Simulation summary

- WMoS$_{3}$Te in P3m1, trigonal, substitutional P on the S site (P$_{S}$) (site 3 of 3), 1 out of 12: PBE+D3(BJ) substitutional energy 1.49 eV
- A15 Nb$_{3}$Ga, substitutional W on the Nb site (W$_{Nb}$), 1 out of 24: MACE-MPA-0 (machine-learned potential) substitutional energy 0.07 eV
- HfSnSi2O8 in I-4m2, Sc substituting for Sn, 1 in 4: DFT-PBEsol (remark: doubtful: it includes the strain energy of another functional's geometry) substitutional energy -3.46 eV
- CrSiTe$_{3}$, substitutional Fe on the Cr site (Fe$_{Cr}$) in a sheet, 1 out of 6: DFT-r2SCAN (remark: doubtful) substitutional energy 1.61 eV
- Zr$_{2}$Rh$_{4}$AlPb in R-3m, rhombohedral, substitutional Nb on the Zr site (Nb$_{Zr}$), 1 out of 8: DFT-PBEsol substitutional energy 1.15 eV
- MgCdZnO$_{3}$ in Imm2, orthorhombic, substitutional Sb on the Cd site (Sb$_{Cd}$), 1 out of 5: r2SCAN+rVV10 (remark: doubtful: it includes the strain energy of another functional's geometry) substitutional energy 1.62 eV
- Zr$_{3}$NbN$_{4}$ in Cmmm, orthorhombic, substitutional C on the N site (C$_{N}$) (next to 1 Nb and 5 Zr), 1 out of 16: PW91 (remark: doubtful: it includes the strain energy of another functional's geometry) substitutional energy 1.63 eV
- V2AlC MAX phase in P63/mmc, N substituting for C, 1 in 8: DFT-r2SCAN substitutional energy -1.22 eV
- ordered GaP$_{0.75}$As$_{0.25}$ in R3m, rhombohedral, substitutional Sn on the P site (Sn$_{P}$) (site 1 of 3), 1 out of 12: DFT (LDA) (remark: doubtful: it includes the strain energy of another functional's geometry) substitutional energy 2.01 eV
- GeSi$_{2}$C$_{2}$Sn in P3m1, trigonal, substitutional P on the C site (P$_{C}$) (next to 4 Si), 1 out of 8: LAK (remark: doubtful: it includes the strain energy of another functional's geometry) substitutional energy -1.15 eV
- Ba$_{3}$ZrSn$_{2}$O$_{9}$ in P4/mmm, tetragonal, substitutional H on the O site (H$_{O}$) (site 1 of 4), 1 out of 18: BLYP (remark: doubtful: it includes the strain energy of another functional's geometry) substitutional energy 3.27 eV
- InGa$_{2}$PAs$_{2}$ in P3m1, trigonal, substitutional Mg on the Ga site (Mg$_{Ga}$) (next to 1 As and 3 P), 1 out of 8: DFT-r2SCAN substitutional energy 0.02 eV
- Ti$_{2}$CTe$_{2}$ in I4/mmm, tetragonal, substitutional P on the Te site (P$_{Te}$), 1 out of 10: r2SCAN+rVV10 substitutional energy 0.35 eV
- Pb2ScTaO6 in Amm2, Sb substituting for Pb, 1 in 6: DFT-PBE (remark: doubtful) substitutional energy 1.69 eV
- PtNiAl$_{3}$ in P3m1, trigonal, substitutional Mn on the Ni site (Mn$_{Ni}$), 1 out of 6: DFT-PBEsol (remark: doubtful) substitutional energy 1.66 eV
- YScAlN$_{3}$ in P3m1, trigonal, substitutional C on the N site (C$_{N}$) (next to 3 Al and 3 Sc), 1 out of 12: DFT-r2SCAN (remark: doubtful: it includes the strain energy of another functional's geometry) substitutional energy 3.75 eV